Calculated properties

| compound | space group | case | theory | remark | ⁹¹Zr isotropic hyperfine coupling constant [MHz] |
|---|---|---|---|---|---|
| HfZrO4 (HZO) | No. 7 | Cu_Hf defect, polar orthorhombic phase, Hf and Zr in alternate (001) planes, charge 0, spin 3/2, about C1 symmetry, nucleus: Zr with 7 O at 2.03 to 2.29 Å, 3.62 Å from the atom with the most spin | DD-PBE0 on HSE06 geometries | hardly checked against measurements for such a metal; a lower, rearranged state exists; the isotropic part is numerically unsure by about 3 MHz; the isotropic part lacks core polarization | -3.36 |
| monoclinic zirconium dioxide | - | F_i-H_i associate, charge -1, spin 1/2, about C1 symmetry, nucleus: Zr with 7 O at 2.11 to 2.30 Å and 1 H at 2.43 Å, with the most spin | PBEsol on HSE06 geometries | hardly checked against measurements for such a metal; this charge is never the stable one; much of the isotropic part may be the PAW potential's error; the isotropic part is numerically unsure by about 3 MHz; the orbital term is left out, and may be large; the isotropic part lacks core polarization | 39.3 |